DFT results

Compound	Space group	Case	Functional	Remark	Result
Ti2TaZn6	P6/mmm	-	HSE06	-	average DOS within approximately ±0.2 eV of the Fermi level 0.442 states/eV per atom
TbTi2Ga4	I4/mmm, tetragonal	-	r2SCAN	-	average DOS within approximately ±0.2 eV of the Fermi level 1.256 states/eV per atom; degree of spin polarisation around E_F -62.97 %; largest local spin magnetic moment μ_spin 6.061 Bohr magnetons
Ni2CuAl	I-4m2	(100) surface, 7.1 Å film	MGGAC	-	average DOS within approximately ±0.2 eV of the Fermi level 0.701 states/eV per atom
TaMo6(100) surface	I4/mmm, tetragonal	t_film = 6.3 Å	PBEsol	doubtful: the cells may differ in a second way, such as a distortion that only some of them made, so their differences needn't come from the stated change	average DOS within approximately ±0.2 eV of the Fermi level 1.043 states/eV per atom
NiWP2	P63/mmc	(10-10) surface, 5.7 Å film	r2SCAN	-	average DOS within approximately ±0.2 eV of the Fermi level 0.622 states/eV per atom
CaAu2GaGe	P4/nmm	(100) surface, 6.4 Å film	WC	-	average DOS within approximately ±0.2 eV of the Fermi level 0.605 states/eV per atom
MoIr2Co(100) surface	I4/mmm, tetragonal	t_film = 7.6 Å	PBEsol	-	average DOS within approximately ±0.2 eV of the Fermi level 1.251 states/eV per atom; degree of spin polarisation around E_F -13.11 %; largest local spin magnetic moment μ_spin 1.290 Bohr magnetons
Ir2CoAl	P3m1	(11-20) surface, 5.4 Å film	r2SCAN	-	average DOS within approximately ±0.2 eV of the Fermi level 0.843 states/eV per atom; degree of spin polarisation around E_F 3.94 %; largest local spin magnetic moment μ_spin 1.922 Bohr magnetons
RuCoNi	I4mm	(100) surface, 10.2 Å film	LDA	-	average DOS within approximately ±0.2 eV of the Fermi level 1.726 states/eV per atom; degree of spin polarisation around E_F -11.38 %; largest local spin magnetic moment μ_spin 1.751 Bohr magnetons
RuCuZn2	-	slab model of the (110) surface, about 8 Å thick, with palladium in place of the outermost copper	HSE06	-	average DOS within approximately ±0.2 eV of the Fermi level 0.537 states/eV per atom
NbMo4	-	slab model of the (010) surface, around 9 Å thick, {110} surface in the parent cubic setting	HSE06	-	average DOS within approximately ±0.2 eV of the Fermi level 0.679 states/eV per atom
ScPdGa	-	slab model of the (001) surface, about 8 Å thick, with silicon in place of the outermost gallium	r2SCAN	-	average DOS within approximately ±0.2 eV of the Fermi level 0.494 states/eV per atom
V2MoCr	P4/mmm	(110) surface, 4.2 Å film	HSE06	-	average DOS within approximately ±0.2 eV of the Fermi level 0.902 states/eV per atom
BaPdIn(110) surface	C2/m, monoclinic	t_film = 8.8 Å	HSE06	-	average DOS within approximately ±0.2 eV of the Fermi level 0.476 states/eV per atom
LuAgSn	P63mc	(10-10) surface, 8.0 Å film	r2SCAN	-	average DOS within approximately ±0.2 eV of the Fermi level 0.500 states/eV per atom
TaIr2	-	slab model of the (010) surface, about 12 Å thick, with rhodium in place of the outermost iridium	r2SCAN	-	average DOS within approximately ±0.2 eV of the Fermi level 0.508 states/eV per atom